Calculated properties

Task: estimate the hybrid DFT (HSE06) result for Cd4GeS6 (Cc).
Answer: theoretical bandgap energy 2.43 eV
When it is measured, the band gap is 2.52 eV.